rock-salt RbBr in Fm-3m, -1.5% biaxial strain in the (110) plane by MACE-MPA-0+D3(BJ) (machine-learned potential) → E_strain 1.188 meV atom⁻¹, ⟨σ∥⟩ (tension positive) -0.319 GPa
IrCuAl6 in P-6m2 by PET-OMat-S (machine-learned potential) → shear modulus (VRH average) 16.07 GPa, VRH Young's modulus 46.07 GPa, c11 149.0 GPa, c12 145.1 GPa, c13 59.18 GPa, c33 211.4 GPa